Computed values

Within transition-state theory on optB88-vdW//r²SCAN+rVV10 (no better than guessing on published processes), the initial uptake of tricarbonyl(trimethylenemethane)ruthenium after the inhibitor bis(dimethylamino)dimethylsilane (100 Pa; a layer with a one-molecule gap in each cell wherever it stays, which leaves SiOCH with none) on TiN(111), with a full layer of O in the places of the next N, and H on one O in three versus methylated amorphous SiO2 (a model of SiOCH), with 2.8 Si-CH3 and 1.4 OH per nm² (10 Pa precursor partial pressure) (remark: r2SCAN+rVV10 missed its lab check on sticking probabilities; first steps on ideal surfaces, not a film's selectivity; one patch of a glass that a learned potential made; the limits are for a further step that takes 1 s or no time; the slab may have a lower form; this approach missed its lab check on selectivity; uptake on SiOCH may be too low; uptake on oxidised TiN is rough) is found to have a lower-bound log₁₀ uptake-rate ratio, oxidised TiN/SiOCH, at 250 °C of -3.7, a lower-bound log₁₀ uptake-rate ratio, oxidised TiN/SiOCH, at 350 °C of -4.9, an upper limit of the base-10 logarithm of the uptake rate on oxidised TiN relative to SiOCH at 250 °C of -2.1 and an upper limit of the base-10 logarithm of the uptake rate on oxidised TiN relative to SiOCH at 350 °C of 0.6.